CrAsO4 (Pnma) by r2SCAN+U => bulk modulus K 109 GPa
rhombohedral Tl$_{3}$Pt$_{2}$ (#167) by r2SCAN meta-GGA => bulk modulus K 71 GPa
cubic RhAsPo (#198) by r2SCAN+rVV10 => bulk modulus K 123 GPa
orthorhombic Ti$_{2}$LiN$_{3}$ (#71) by r2SCAN meta-GGA => bulk modulus K 218 GPa
cubic CdNi$_{6}$La$_{12}$ (#204) by r2SCAN meta-GGA => bulk modulus K 39 GPa
hexagonal Ni$_{2}$SbTe (#187) by DFT-LDA => bulk modulus K 133 GPa
trigonal PtTe$_{5}$ (#164) by r2SCAN+rVV10 => bulk modulus K 40 GPa
cubic ordered Cd$_{0.75}$Zn$_{0.25}$S (#215) by r2SCAN meta-GGA => bulk modulus K 64 GPa
AgZn2AlSe4 (I-4) by r2SCAN+rVV10 => bulk modulus K 66 GPa
orthorhombic Ag$_{2}$SiTe$_{2}$Se (#44) by r2SCAN+rVV10 => bulk modulus K 50 GPa
monoclinic yttrium nickelate by r2SCAN+U => bulk modulus K 191 GPa
tetragonal ordered Mg$_{0.2}$Hg$_{0.8}$Te (#82) by r2SCAN+rVV10 => bulk modulus K 42 GPa
monoclinic Hg$_{3}$TeSe$_{2}$ (#9) by r2SCAN+rVV10 => bulk modulus K 49 GPa
orthorhombic FeMnZr (#63) by r2SCAN meta-GGA => bulk modulus K 105 GPa
orthorhombic AgCu$_{4}$La (#65) by r2SCAN meta-GGA => bulk modulus K 102 GPa
Gd7Sc8OsO16 (R3m) by r2SCAN meta-GGA => bulk modulus K 120 GPa